DFT results

H loss from CH3CH(CH3)OH* to give CH3CH(CH3)O* and H* on Si-terminated C49-TiSi2(021) (a axis shortest, b axis longest) by rev-vdW-DF2 => oxygen-hydrogen distance in the activated complex (bond being broken) 1.30 Å, transition-state imaginary-mode wavenumber with immobile slab atoms, sign dropped 1384 cm^-1, net adsorbate charge at the transition state from Bader analysis -0.45 e, ΔZPE‡ (forward) -0.18 eV
Ta (Im-3m), H-N pair (interstitial H and interstitial N), 108-site supercell, 2.13 Å apart, sharing 3 host neighbours, H beside 4 Ta, N beside 6 Ta by RPBE on rescaled r²SCAN geometries (remark: not checked against measurements) => pair binding energy (positive when binding is favorable) -0.458 eV
a-InGaZnO4 (low density, 5.53 g/cc), O atom (bonded to 1 In, 1 Ga and 1 Zn; 3.03 Å from the defect) at an O vacancy holding two H (charge 0; as two H on metals; the missing O was bonded to 1 In, 1 Ga and 1 Zn; nearest metals Zn at 2.6 Å, In at 2.6 Å, Ga at 2.7 Å, Zn at 2.9 Å and Zn at 3.2 Å) by r²SCAN (remark: not checked against measurements; a learned potential made the glass; with the core hole its sign may differ) => initial-state O 1s core-level binding energy shift relative to the O average in the defect-free film -0.03 eV, O 1s binding energy shift in the initial-state approximation, relative to the same atom without the defect 0.05 eV
amorphous Si3N4 with 4.3 NH2 and 4.3 NH per nm², HfCl4 adsorbed on a full inhibitor layer of butyltrihydroxysilane (bound by Si(nBu)(OH)3 + NH2* → SiC4H11O3* + NH3; 3.4 per nm²), less one molecule per cell,, 1.16 nm² cell, gas at 10 Pa by transition-state theory on rev-vdW-DF2//r²SCAN+rVV10 (remark: not checked against measurements; one patch of a glass that a learned potential made; the reference layer relaxed to a lower form; the slab has a lower form; with estimated vibrations) => log10(θ) at adsorption-desorption equilibrium for the intact molecule, 250 °C, reactions ignored -0.6